Calculated properties

crystal, space group, functional, 400–700 nm absorption cross section per volume of a sphere in water in the small-particle limit [μm²/μm³], 700–1350 nm absorption cross section per volume of a sphere in water in the small-particle limit [μm²/μm³]
Al2 Pd8 Ti1, C2/m, DFT (r2SCAN), 13, 4.1
Ir1 Pd1 Sn1 Zn1, I-4m2, DFT (r2SCAN), 19, 6.6
Ba2 Ga7 Pt1, P-4m2, DFT (r2SCAN), 15, 5.6
Y3Pd12Al, P4/mmm, DFT (r2SCAN), 10, 6.5